Calculated properties

1. (101) face of alpha-cristobalite SiO2 with 2.4 O-bound trimethylsilyl groups and 2.4 OH groups per square nanometre, surface O atom (bonded to 2 Si, and to S of the adsorbate; 2.7 Å below the adsorbate-free surface's top heavy atom) beside adsorbed atomic S, coverage 0.61 per nm²: r2SCAN+rVV10 (remark: one of several forms of this termination; at best metastable, as a reacted form is lower) minimum bond distance r_min(O–Si) 1.70 Å, length of the longest oxygen–silicon bond 1.79 Å, O–S bond length to the adsorbate 1.81 Å